[TASK] N_O near the a-HfO2/a-InGaZn4O7 interface, distance to interface 2 = 0.7 Å, in a-HfO2, Hf coordination number 3 (remark: one site in one model; a metastable level in HSE06; not converged with the cell's size; the same calculation in HSE06 missed its lab check): (+1/0) charge transition level above the VBM of amorphous InGaZn4O7 = 1.49 eV